At the DFT (LDA) level, trigonal calcium digermanide [P-3m1] shows a DOS within ~0.4 eV of EF of 0.225 states/eV per atom.